First-principles data

TaRuGe (P-6m2, no. 187) by PBEsol+DMFT → maximum dynamically screened moment of a d shell in the paramagnetic state 0.039 μ_B, largest instantaneous d-shell moment m_inst 1.478 μ_B, mass enhancement factor 1.056
MoSn4S10 (C2/m, no. 12), ultrathin sheet, 1L by HISS → ionization energy 7.39 eV
Hf2SnS3Se3 (P3m1, no. 156), substitutional Al on the Sn site, 1 out of 4 by r2SCAN+rVV10 → ΔE_sub -0.58 eV
LiNbO3-type ZnTiO3 (R3c, no. 161), substitutional W on the Ti site, 1 out of 8 by SOGGA11-X → calculated max. energy gap near E_F 3.317 eV, net magnetic moment of the simulation cell (spin only) 2 μ_B, max. atomic spin moment m_s 1.494 μ_B; vs experimental value: undoped ZnTiO3 (R-3): band gap 3.1 eV
RuO2 (P42/mnm, no. 136) by DFT-r2SCAN → a 4.483 Å, cell parameter along the c axis 3.112 Å; vs experimental value: a = 4.49, c = 3.106 Å
(110)-oriented TaCo8 surface (I4/mmm, no. 139), 10.6 Å thick film by DFT-PBEsol → calculated VBM–CBM gap 0.00 eV
LiAgCuTaTe4 (P222, no. 16) by MS1 → atomic volume 30.9 Å³ per atom
Sr3RhIn3Sn2 (P-62m) by SevenNet-l3i5 (machine-learned potential) → atomic volume 28.4 Å³ per atom
Ba2AuIn4Ge3 (P-4m2), neutral In-on-Ba antisite, 30-atom cell, from the pure elements by DFT-r2SCAN → defect formation enthalpy ΔH_f 2.60 eV
Ba2SrV2O8 (R-3m, no. 166), neutral vanadium vacancy, 26-atom host supercell by DFT-r2SCAN (remark: doubtful: the cell's symmetry or starting geometry may have kept it from a lower structure) → net magnetic moment of the simulation cell (spin only) 1 μ_B, max. atomic spin moment m_s 0.232 μ_B
NbTe5 (Cmcm, no. 63), substitutional Ta on the Nb site, 1 out of 6 by r2SCAN+D3(BJ) → ΔE_sub 0.36 eV
(100)-oriented HoRu2Si2 surface (I4/mmm, no. 139), 4.1 Å thick film by DFT-HSE06 (remark: doubtful: it includes the strain energy of another functional's geometry) → surface energy per unit area 2.42 J/m2